Computed values

Task: estimate the SG4 result for Au$_8$ScTa (space group P4/m) (remark: doubtful).
Answer: ΔH$_{mix}$ relative to TaAu$_4$ (I4/m) and ScAu$_4$ (I4/m) -26.43 meV/atom

Task: estimate the DFT (PBEsol) result for Br$_5$GaK$_4$ (space group I4) (under biaxial strain of +2% in the (001) plane).
Answer: lowest zone-center optical phonon frequency (negative if imaginary) 37.18 1/cm, average electronic part of the relative permittivity 3.066, static refractive index n(0) averaged over directions 1.751 and n$_e$ − n$_o$ 0.036